Computed values

[RPBE//r2SCAN+rVV10] amorphous SiO2 slab carrying 4.1 F atoms per nm² of surface, etch step (*O)2SiF2 + ClF3(g) → (*O)SiF3 + *OClF2 (ClF3 breaking the Si-O back bond), Si site, starting coordination 2 F (1.56, 1.58 Å) + 2 O (1.60, 1.61 Å), rupture of the 1.61 Å bond, lateral cell area 1.45 nm² (remark: not checked against measurements; one patch of a glass that a learned potential made; one site of one small amorphous model; the surface is metastable, as it has a lower form): E_ads of the reactant (negative if bound) = 0.46 eV, reaction energy from separated reactants to product = 0.41 eV
[HSE06 ΔSCF on r2SCAN geometries] amorphous phase of In-Ga-Zn-O with 5:1:6 cation stoichiometry, O atom (of a hydroxyl; neighbours Zn at 1.94 Å (which has 4 O), Zn at 1.95 Å (3 O); H at 0.976 Å; 0.98 Å from the defect) at interstitial H (charge -1; as a hydroxyl; nearest metals Zn at 2.5 Å, Zn at 2.6 Å, Ga at 2.6 Å, Zn at 2.7 Å and Zn at 3.0 Å) (remark: a learned potential made the glass; it may ionize in a larger cell; metals trap two of the electrons, and in HSE06 such forms are almost never as stable as charge +1; includes a lasting rearrangement of the glass; without the cell's charged background, about 0.2 eV higher per unit of positive charge): core-electron binding energy shift ΔCEBE of O 1s from the O mean in the defect-free film = 0.45 eV
[r2SCAN+rVV10] Co adatom on monolayer WSe2, biaxial tensile strain ε = 1.5%, single-adatom limit (remark: this method missed its lab check on barriers; a lower route may have been missed; the adatom is metastable, as it's lower once it enters or rearranges the surface; it may sink or react before it hops): lowest-barrier direction's hop activation energy = 0.912 eV
[rev-vdW-DF2] inward diffusion of N at the Mo/Si-terminated tetragonal MoSi2(110) surface, θ_N = 5.6 nm⁻² (3 atoms/cell), least-bound atom, IS: lowest subsurface minimum at depth ≤ 2.15 Å, FS: lowest minimum at depth 2.15–4.3 Å, rest of the adlayer still adsorbed (remark: not checked against measurements; metastable, as a structure with another adatom moved lies lower; not the effective barrier, as the route passes a lower minimum that would trap the atom): saddle-point energy relative to the initial site, ZPE not included = 2.28 eV
[HSE06 on r2SCAN+rVV10 geometries] vacuum-separated ZrO2 (101) slab containing 4 cation planes and constructed from the non-centrosymmetric orthorhombic structure (space group Pca2_1), P along c, adsorption of 1 OH⁻ on the P+ surface and 1 H⁺ on the P− surface per 37 Å² (remark: not checked against measurements; the bare film is only metastable; sensitive to the arrangement of H): ionisation potential shift relative to the clean slab (measured from the bulk valence band maximum, averaged over the two faces) = 0.12 eV
[r2SCAN+rVV10] CaMgSi2O6 in non-crystalline form, one H2 molecule, energetically preferred site in one glass model, centered 2.6 Å from the nearest atom of the unperturbed network, closest approach H–O at 2.42 Å, guest at rest (remark: a learned potential made the glass): ω_harm of the guest (highest mode, fixed host) = 4240 cm⁻¹, 2nd highest harmonic eigenfrequency of the guest with the glass immobilised = 670 cm⁻¹, 3rd highest harmonic eigenfrequency of the guest with the glass immobilised = 380 cm⁻¹, 4th highest harmonic frequency of the guest (host atoms fixed) = 330 cm⁻¹, 5th highest harmonic frequency of the guest (host atoms fixed) = 210 cm⁻¹, 6th highest harmonic frequency of the guest (host atoms fixed) = 150 cm⁻¹
[r2SCAN+rVV10] a single Re adatom on bare AlN(10-10) (remark: functionals disagree on its spin): minimum adatom–N distance in the ground-state adsorption geometry = 1.86 Å, height above the topmost atom of the clean surface at the most stable adsorption site = 1.57 Å, Bader charge in the ground-state adsorption site = -0.37 e, size of the adatom's Hirshfeld spin moment at its lowest-energy binding site = 2.62 μ_B
[rev-vdW-DF2//r2SCAN+rVV10] Si(100)-(2×1):F with one F per dimer atom, etch step (*Si)SnF3 → *SiF + SnF2(g) (SnF2 leaving; once the site has reacted with 2 F2; Sn in place of the reacting Si atom), simulation cell of 1.18 nm² (remark: not checked against measurements; may include the relief of strain in an etched pit): reaction energy to the adsorbed products, before desorption = -1.02 eV
[PBEsol on HSE06 geometries] alpha-Al2O3 in R-3c, Ga on Al's site next to interstitial O, charge +1, spin 1/2, about C1 symmetry: sum of Al atomic spin populations = 0.01 electrons, sum of Ga atomic spin populations = 0.00 electrons, sum of O atomic spin populations = 0.99 electrons
[HSE06 on r2SCAN geometries] amorphous oxide of In and Zn in the atomic ratio 1:3, Zn atom (bonded to 4 O at 1.89 to 2.07 Å), pristine structure from quench run 7 (remark: such values missed their lab check; a learned potential made the glass): ⁶⁷Zn C_Q = -22.5 MHz
[LAK on r2SCAN geometries] amorphous oxide of Ga and Zn in the atomic ratio 1:2, Ga atom (with a share of the trapped electrons; neighbours O at 1.92, 1.92 and 1.98 Å; nearest metal Zn at 2.62 Å; 3.78 Å from the defect) at an O vacancy holding one H (charge -1; as H on metal; the missing O was bonded to 4 Zn; nearest metals Zn at 1.7 Å, Zn at 2.0 Å, Zn at 2.3 Å, Zn at 2.7 Å and Zn at 3.3 Å) (remark: such values missed their lab check; a learned potential made the glass; it may ionize in a larger cell; metals trap two of the electrons, and in HSE06 such forms are almost never as stable as charge +1; includes a lasting rearrangement of the glass): ⁷¹Ga C_Q = -22.3 MHz, quadrupole asymmetry parameter η = 0.64
[r2SCAN] amorphous phase of In-Ga-Zn-O with 1:3:2 cation stoichiometry, Zn atom (bonded to 5 O; to 4 O without the defect; 2.34 Å from the defect) at interstitial H (charge -1; as a hydroxyl; nearest metals Zn at 2.3 Å, Zn at 2.4 Å, Ga at 2.6 Å, In at 2.6 Å and In at 3.0 Å) (remark: not checked against measurements; a learned potential made the glass; metals trap two of the electrons, and in HSE06 such forms are almost never as stable as charge +1; without the cell's charged background, about 0.2 eV higher per unit of positive charge; with the core hole its sign may differ): initial-state Zn 1s core-level binding energy shift relative to the Zn average in the defect-free film = -0.23 eV, initial-state zinc 1s core-electron binding energy minus that of the same atom without the defect = 0.15 eV
[HSE06 on r2SCAN geometries] amorphous In-Ga-Zn oxide (In:Ga:Zn = 1:1:2), O atom (bonded to 2 In and 2 Zn; 2.65 Å from the defect) at interstitial H (charge +1; as a hydroxyl; nearest metals Ga at 2.5 Å, Zn at 2.6 Å, Ga at 2.7 Å, In at 2.7 Å and In at 2.8 Å) (remark: such values missed their lab check; a learned potential made the glass; includes a lasting rearrangement of the glass): ¹⁷O quadrupole coupling constant (C_Q) = 1.83 MHz
[HSE06] monoclinic HfO2 in P21/c, C on O's site next to Sn on Hf's site, in its lowest form at each charge (remark: not checked against measurements): lowest principal value of the defect elastic dipole, q = +4, Fermi energy at the valence-band maximum (expansion positive) = 5.7 eV, second-largest principal value of the elastic dipole tensor P_ij at q = +4 with the Fermi level at the valence band edge (positive sign for expansion) = 25.8 eV, P_max(q = +4, E_F = E_VBM), largest eigenvalue of the elastic dipole tensor (positive = expansion) = 28.1 eV
[HSE06 on r2SCAN geometries] extra Sc atom in amorphous sp²-bonded BN, net charge +1, Fermi energy at midgap, cell average over ground-state sites (remark: not checked against measurements; the glass is a bond-switching model; the guest binds to a flaw of the glass in some cells; an electronic state is unsure; the glass settled further in some cells): formation energy with μ_Sc set to the energy of an isolated Sc atom = -7.25 eV
[r2SCAN+rVV10] Si0.5Ge0.5(100) with all dimers as OH–Si–Ge–H, alternating in orientation along the row, F atom (bonded to Si of the surface; F-surface Si 1.63 Å) of reacted SF6 (split into F4S (with no bond to the surface) and 2 × F (on Si)), coverage = 0.82/nm2 (remark: one random arrangement of the alloy; other products may be lower): vertical position with respect to the top non-H surface atom prior to adsorption = 0.2 Å
[CCSD(T)//ωB97X-D3(BJ)] gas-phase ion-pair formation e⁻ + Y(NH2)(NMe2)2 → Y(NH2)(NMe2)⁺ + NMe2⁻ + e⁻ (remark: not checked against measurements): 0 K thermochemical threshold energy = 8.49 eV
[ωB97X-D3(BJ)] the reactant complex of the gas-phase protolysis RhH2Cl + H2 → RhH3 + HCl, singlet: scissile Rh–Cl bond distance = 2.22 Å, Rh-Cl Mayer bond order (bond broken by the reaction) = 0.92, interatomic distance for the H–H bond that undergoes cleavage = 0.88 Å, Mayer index for the H–H bond that undergoes scission = 0.55, Rh–H separation for the bond created by the reaction = 1.67 Å, MBO of the Rh–H bond that forms in the reaction = 0.42
[PBEsol on r2SCAN geometries] Pd2Si in P-62m, interstitial Ge (remark: not checked against measurements): Ge defect formation energy (reference: elemental bulk Ge) = 0.29 eV
[HSE06] cubic diamond (carbon), zirconium at a substitutional site (Zr_C), charge +1, spin 1/2, about Cs symmetry, nucleus: C with 4 C at 1.51 to 1.55 Å, 2.21 Å from the atom with the most spin, mean of 2 alike: isotropic HFCC for ¹³C = 26.3 MHz, b(¹³C) (where A∥ = a + 2b) = 4.62 MHz, net unpaired spin inside the atomic Voronoi polyhedron = 0.035 electrons, s-projected spin magnetization within the atom's PAW sphere = 0.004 electrons, net p-electron spin within the atom's projector augmented-wave sphere = 0.022 electrons
[rev-vdW-DF2] TiF4* + SiCl3* → TiF3* + SiCl3F* step on the (0001) surface of Ti5Si3 with mixed Si/Ti termination (remark: the program warned about an electronic state; the barrier may be too low, as DFT didn't follow the whole path; a much lower path may exist): r(Ti···F) of the scissile bond in the transition structure = 2.47 Å, transition-state F–Si distance for the bond being formed = 2.00 Å, absolute value of the transition-state imaginary frequency, frozen slab = 145 cm⁻¹, q_Bader(ads) at the TS = -1.50 e, ZPE(TS) − ZPE(reactant state) = -0.03 eV
[binary-encounter-Bethe (BEB) theory on G0W0 levels//ωB97X-D3(BJ)] gaseous ZnMe(OSiH3), name: methyl(siloxo)zinc (remark: not checked against measurements): Maxwell-averaged electron ionisation rate coefficient ⟨σv⟩ at T_e = 2 eV = 2.1e-16 m³/s, Maxwell-averaged electron ionisation rate coefficient ⟨σv⟩ at T_e = 3 eV = 2e-15 m³/s, Maxwell-averaged electron ionisation rate coefficient ⟨σv⟩ at T_e = 5 eV = 1.4e-14 m³/s, Maxwell-averaged electron ionisation rate coefficient ⟨σv⟩ at T_e = 10 eV = 7.6e-14 m³/s
[HSE06 on r2SCAN geometries] gallium monoarsenide in F-43m, Mn on Ga's site at the As core of the perfect 60° dislocation, Burgers vector 1/2⟨110⟩, line along ⟨110⟩, glide plane (111), core structure: glide set, with a 5/7 ring and a single period, one defect per 16.0 Å of line (remark: the same calculation in r2SCAN missed its lab check in Si; includes the potential of a charged line, which depends on the cell): binding energy to the dislocation in charge state -1 (positive = attractive) = 0.61 eV
[DD-PBE0 on HSE06 geometries] hexagonal lanthanum sesquioxide in P-3m1, hafnium–vacancy defect pair (Hf_La–V_La), charge +1, spin 1/2, about C1 symmetry, nucleus: O with 4 La at 2.41 to 2.68 Å, 3.61 Å from the atom with the most spin (remark: a lower, rearranged state exists): Fermi contact hyperfine coupling a_iso of ¹⁷O = -2.92 MHz, anisotropic ¹⁷O hyperfine coupling constant b (A∥ = a + 2b) = -3.09 MHz, nuclear quadrupole coupling constant of ¹⁷O = -1.58 MHz, net unpaired spin inside the atomic Voronoi polyhedron = 0.017 electrons